SevenNet-0 (machine-learned potential) run on CoCu [P63/mmc] finished: lowest zone-center optical phonon frequency (negative if imaginary) = 72.23 cm-1
DFT (PBEsol) run on AgAuMn2As2 [P-4m2] finished: net magnetic moment μ = 1.16 μB/atom